Calculated properties

[DFT (PBEsol)] HfTi2PdNi3P4 in Pm, no. 6, under an applied pressure of 6 GPa: density of states within about 0.4 eV of the Fermi level = 0.363 states/eV per atom
[HSE06 hybrid DFT] YZnPb in P63/mmc, no. 194, biaxially strained by -1.5% in the (11-20) plane: density of states within about 0.4 eV of the Fermi level = 0.138 states/eV per atom